First-principles data

Compound	System	Functional	Remark	Result
bare TiSi<sub>2</sub>(001) in the C54 phase	reaction HfCl4 → HfCl3* + Cl* at a full inhibitor layer of pyridine (bound by pyridine → C5H4N* + H*; 3.8 per nm²), less one molecule per cell,, 1.57 nm² cell	rev-vdW-DF2//r2SCAN+rVV10	not checked against measurements; a higher saddle may lie on the way; the slab has a lower form	activation barrier (from the adsorbed state) 1.67 eV
bare copper(100)	reaction [C6H6N]* + Ru(EtCp)2 → EtCp* + [C6H6N]Ru(EtCp) (Ru(EtCp)2 = bis(ethylcyclopentadienyl)ruthenium) at a full inhibitor layer of aniline (bound by aniline → C6H6N* + ½ H2; 3.9 per nm²), 1.01 nm² cell	optB88-vdW//r2SCAN+rVV10	not checked against measurements; a higher saddle may lie on the way; a surface atom is drawn up, over an unknown barrier; an inhibitor lifts off the surface, over an unknown barrier; crowded by its periodic images; from a constrained structure, not a true saddle; the true top may be higher	activation barrier (from the adsorbed state) 4.00 eV
Si(110), with one H on each top Si atom	reaction Si-H* + HfCp(NMe2)3 → Si-Hf(NMe2)3* + CpH (HfCp(NMe2)3 = (cyclopentadienyl)tris(dimethylamido)hafnium), 1.25 nm² cell	r2SCAN+rVV10	this method missed its lab check on barriers	activation barrier (from the adsorbed state) 2.29 eV; transition-state energy (relative to the separated reactants) 1.69 eV
model Ru native oxide: disordered RuO<sub>2</sub> overlayer on Ru(0001), 3.8 OH per nm²	reaction C3H9Si* + H2O → C3H10OSi + H* at a full inhibitor layer of (dimethylamino)trimethylsilane (bound by SiMe3(NMe2) + H* → SiC3H9* + C2H7N; 2.5 per nm²), 1.57 nm² cell	optB88-vdW//r2SCAN+rVV10	r2SCAN+rVV10 missed its lab check on layers' densities and losses; a higher saddle may lie on the way; a lower path may exist; its electronic state is in doubt; one patch of a glass that a learned potential made	activation barrier (from the adsorbed state) 1.94 eV; transition-state energy (relative to the separated reactants) 1.16 eV
a-HfO<sub>2</sub> with chemisorbed Mo(NMe2)3 (OH: 6.7 nm⁻², bound through O, formed from Mo(NMe2)4 + O-H* with HNMe2 released)	reaction Mo(NMe2)3* + H2 → MoH(NMe2)2* + HNMe2, 1.19 nm² cell	ωB97M-V//r2SCAN+rVV10	not checked against measurements; one patch of a glass that a learned potential made; the precursor's own reaction is doubtful	activation barrier (from the adsorbed state) 0.82 eV; transition-state energy (relative to the separated reactants) 0.69 eV; reaction energy (from the separated reactants to the adsorbed products) -0.39 eV; reaction energy (from the separated reactants to the separated products) 0.48 eV; desorption energy of the gaseous product 0.87 eV
methyl-terminated amorphous SiO<sub>2</sub> with residual OH (2.8 Si-CH<sub>3</sub> and 1.4 OH per nm²), a model of SiOCH	reaction OH* + PhPO3H2 → C6H6O3P* + H2O (PhPO3H2 = phenylphosphonic acid), 1.45 nm² cell	optB88-vdW//r2SCAN+rVV10	r2SCAN+rVV10 missed its lab check on barriers; a higher saddle may lie on the way; one patch of a glass that a learned potential made; the slab may have a lower form	activation barrier (from the adsorbed state) 1.10 eV; transition-state energy (relative to the separated reactants) -0.52 eV
bare cobalt(0001)	reaction Ru(EtCp)2 → C14H17Ru* + H* (by C-H scission; Ru(EtCp)2 = bis(ethylcyclopentadienyl)ruthenium) at a full inhibitor layer of acetic acid (bound by AcOH → C2H3O2* + ½ H2; 6.8 per nm²), less one molecule per cell,, 1.47 nm² cell	rev-vdW-DF2//r2SCAN+rVV10	not checked against measurements	activation barrier (from the adsorbed state) 1.29 eV
pristine TiN(100)	reaction TiBr4 → TiBr3* + Br*, 1.16 nm² cell	rev-vdW-DF2//r2SCAN+rVV10	r2SCAN+rVV10 missed its lab check on barriers; its electronic state is in doubt	activation barrier (from the adsorbed state) 0.99 eV; transition-state energy (relative to the separated reactants) -2.80 eV